formula; space group; system; measured; functional; remark; result
SrCaSnZrO6; F-43m; -; -; hybrid DFT (HSE06); -; calculated minimum direct band gap 5.529 eV
Ni2Rb3KO4; #38; +2.4% equibiaxial strain in (001), other strain components zero; -; DFT (r2SCAN); doubtful: it includes the strain energy of another functional's geometry; strain energy per atom 12.54 meV per atom
AlYN2; #123; -; -; DFT-PBEsol; -; calculated minimum direct band gap 0.481 eV
LiC; #71; under biaxial strain of +2% in the (010) plane; -; GLLB-SC; doubtful: the differences between the cells may be largely numerical noise or rounding; electron effective mass 0.73 m0
TiTaSiGe; Pmmm; -; -; AM05; -; electronic DOS in a window of about ±0.2 eV centered on the Fermi energy 0.534 states/eV per atom
HfZrFe2Si2; P-62m; -; -; SevenNet-l3i5 (machine-learned potential); -; "Voigt–Reuss–Hill shear modulus 50.51 GPa; Young's modulus E in the Hill approximation 138.6 GPa; elastic stiffness coefficient c11 237.8 GPa; elastic stiffness coefficient c12 142.3 GPa; elastic stiffness coefficient c13 165.7 GPa; elastic stiffness coefficient c33 203.2 GPa"
Zn6Sb3As; R-3m; -; -; DFT (r2SCAN); -; mean atomic volume 23 Å³ per atom
AlN; -; uniaxial [0001] strain of +2.4%, laterally clamped; unstrained AlN (P63mc): band gap = 6.0 eV (direct); DFT-PBEsol; -; calculated VBM–CBM gap 4.0 eV